First-principles data

According to PBEsol+DMFT at 600 K, paramagnetic, MnScTiO$_4$ (C2/c) (double counting: following, kelvin: 600) has a paramagnetic bandgap E$_g$ calculated with DMFT of 0.7 eV, a largest long-lived local moment of the paramagnet along a single axis from dynamical mean-field theory of 4.8 Bohr magnetons and a maximum instantaneous local moment along a single axis (DMFT) of 4.84 Bohr magnetons.